GGA-PBE predicts that v_Au⁰ in cubic Laves phase NaAu2 (24-site supercell, μ_Na at the Na-rich limit) has a defect formation energy of 0.4 eV.

LAK predicts that Al_Pt⁰ in fluorite-type platinum dialuminide (No. 225) (48-site supercell, μ_Al at the Al-rich limit) (remark: doubtful: it includes the strain energy of another functional's geometry) has a defect formation energy of 0.1 eV.

GGA-PBEsol gives v_Ce⁰ in trigonal Ce2LaO3 (No. 164) (24-atom cell, μ_i = μ_i(pure element)) a defect formation energy of 2.8 eV.

MACE-MPA-0 (machine-learned potential) gives v_Y⁰ in M'-type yttrium tantalate (24-atom cell, μ_i = μ_i(pure element)) a defect formation energy of 12.6 eV.

revPBE gives v_Au⁰ in trigonal Pd3AuSn2 (No. 164) (36-atom cell, μ_i = μ_i(pure element)) (remark: doubtful: it includes the strain energy of another functional's geometry) a defect formation energy of 0.3 eV.

LDA predicts that v_In⁰ in rhombohedral InGaAl2O6 (No. 146) (40-atom cell, μ_i = μ_i(pure element)) (remark: doubtful: it includes the strain energy of another functional's geometry) has a defect formation energy of 8.8 eV.

LDA predicts that v_Ru⁰ in rhombohedral RuNiGe4 (No. 166) (24-atom cell, μ_i = μ_i(pure element)) (remark: doubtful: it includes the strain energy of another functional's geometry) has a defect formation energy of 1.1 eV.

GGA-PBEsol gives a neutral Hf-on-Ta antisite in HfTaNbC3 (Imm2) (30-atom cell, from the pure elements) a defect formation energy of -0.7 eV.